First-principles data

- amorphous HfO$_2$ bearing 6.7 fluorine atoms per square nanometer, surface Hf atom (bonded to 6 O, and to O of the adsorbate; 4.0 Å below the adsorbate-free surface's top heavy atom) beside intact adsorbed acetylacetone (enol), coverage 0.84 per nm²: r²SCAN ΔSCF on r²SCAN+rVV10 geometries (remark: its lab check passed, but had no case like this; one small patch, and a learned potential made the glass; the surface is metastable, as it has a lower form; less sure for a transition metal in a compound) ΔE$_B$(Hf 4f7/2) relative to the substrate line 0.04 eV, Hf 4f7/2 core-level shift excluding final-state screening, relative to the same line of the substrate 0.00 eV, ΔBE_final(Hf 4f7/2) vs. substrate peak 0.04 eV